DFT results

When Cu5InO4 [P2_1/c] is calculated with DFT-r2SCAN, the average volume per atom is 12.6 Å³/atom.
We ran DFT-r2SCAN on IrMnSi [Pnma] and found that its elastic shear modulus is 92 GPa and its Young's modulus of elasticity is 236 GPa.
When BePN2 [Aea2] is calculated with DFT-r2SCAN, the formation enthalpy is -0.83 eV atom⁻¹.
We ran r²SCAN+rVV10 on BiLaS5Sn [Pnma] and found that its ρ is 5.65 g/cc, its E_hull (compound itself excluded from the hull) is 30 meV atom⁻¹ and its cohesive energy is 4.32 eV atom⁻¹.
We ran DFT-r2SCAN on an O6TcTi2(10-1) slab [P2/m] and found that its E_surf is 1.13 J m-2.
We ran DFT-r2SCAN on BaCs3K7Sb4 [R3m] and found that its average volume per atom is 42.1 Å³/atom.
When CeHgO3Rb [P-1] is calculated with DFT-r2SCAN, the calculated bandgap is 2.08 eV.
We ran DFT-r2SCAN on Ba2GaO3 [P1] and found that its ρ is 5.42 g/cc, its E_hull (compound itself excluded from the hull) is 75 meV atom⁻¹ and its cohesive energy is 5.04 eV atom⁻¹.
When C2CuF12Fe2GeO4 [C2/m] is calculated with r²SCAN+rVV10, the compression modulus is 58 GPa.
We ran PBEsol+DMFT at 600 K, paramagnetic on MAX-phase Cr2GaN (double counting: following, bands: pbesol, kelvin: 600) and found that its energy gap from paramagnetic DMFT is 0.0 eV, its long-time local moment from DMFT is 2.09 μB and its instantaneous local moment (DFT+DMFT) is 2.76 μB.
When a NNi3Sn(111) slab [Pm-3m] (spin-unpolarized) is calculated with DFT-r2SCAN, the E_surf is 0.89 J m-2.
When C5Ca2Co5LuY2 [Pmmm] is calculated with DFT-r2SCAN, the magnetic moment is 0.00 μB/atom.